First-principles data

1. bare Co(0001) surface, reaction MoO2Cl2 → MoO2Cl* + Cl* at a full inhibitor layer of acetic acid (bound by AcOH → C2H3O2* + ½ H2; 6.8 per nm²), less one molecule per cell,, lateral cell area 1.47 nm², under 10 Pa of gas: transition-state theory on r2SCAN+rVV10 (remark: not checked against measurements; the inhibitors move aside, over an unknown barrier; with estimated vibrations) Arrhenius Ea of the reaction from the adsorbed state at 400 °C 0.12 eV, log10 of the prefactor of the reaction from the adsorbed state in s⁻¹ at 400 °C 13.2, log10 of the forward rate constant from the adsorbed state (s⁻¹) at 400 °C 12.3, log10 of the back-reaction rate constant in s⁻¹ at 400 °C 10.4, log10 of the site-normalised forward rate (s⁻¹) at 400 °C, reverse step neglected 4.2
2. amorphous HfO2 film surface with an areal OH density of 6.7/nm², reaction aniline → aniline* (which only swaps a proton with the surface), lateral cell area 1.19 nm², under 10 Pa of gas: transition-state theory on optB88-vdW//r2SCAN+rVV10 (remark: r2SCAN+rVV10 missed its lab check on sticking probabilities; one patch of a glass that a learned potential made; the saddle may be that of another motion; the step only swaps a proton, and leaves the molecule whole; with estimated vibrations) Arrhenius Ea of the reaction from the adsorbed state at 250 °C 1.13 eV, log10 of the forward rate constant from the adsorbed state (s⁻¹) at 250 °C 2.2, log10 of the site-normalised forward rate (s⁻¹) at 250 °C, reverse step neglected 0.8